Simulation summary

a-InGaZnO4, O atom (bonded to 4 In; 3.58 Å from the defect) at interstitial H (charge -1; as a hydroxyl; nearest metals Ga at 2.3 Å, In at 2.4 Å, Ga at 2.4 Å, Ga at 2.6 Å and In at 3.0 Å) by r²SCAN (remark: such values missed their lab check; a learned potential made the glass; metals trap two of the electrons, and in HSE06 such forms are almost never as stable as charge +1; includes a lasting rearrangement of the glass) => ¹⁷O quadrupolar coupling constant C_Q -1.92 MHz, η_Q 0.50